First-principles data

crystal & case & method & result \\
\hline
gaseous ZrCl3(NiPr2) & name: trichloro(diisopropylamido)zirconium & ωB97M-V//ωB97X-D3(BJ) & change in the cation's energy on relaxing from the neutral's geometry -0.56 eV; change in the anion's energy on relaxing from the neutral's geometry -0.57 eV \\
gaseous Si(GeH3)(NMe2)3 & name: tris(dimethylamino)(germyl)silane & ωB97M-V//ωB97X-D3(BJ) & change in the cation's energy on relaxing from the neutral's geometry -0.42 eV \\
gaseous AsMe2(NHtBu) & name: (tert-butylamino)dimethylarsine & ωB97M-V//ωB97X-D3(BJ) & change in the cation's energy on relaxing from the neutral's geometry -0.92 eV \\
gaseous As(NHMe)3 & name: tris(methylamino)arsine & ωB97M-V//ωB97X-D3(BJ) & change in the cation's energy on relaxing from the neutral's geometry -0.54 eV \\